With HSE06 on r2SCAN geometries, we obtain for F_O-doped rutile-type GeO<sub>2</sub> (P42/mnm) at 3.12% O-site occupancy (2.2×10^21 cm^-3) (periodic dopants in the neutral charge state, lattice vectors of the r2SCAN-relaxed undoped host, spin-orbit effects omitted) (remark: not checked against measurements) a doped-to-undoped band velocity ratio at the Fermi surface, corrected for supercell band folding of 1.03, an unfolded spectral weight at the Fermi level of 97 %, a F character of the band at the Fermi surface of 1.3 % and a site-projected band weight at the Fermi surface (replaced atom, before doping) of 1.4 %.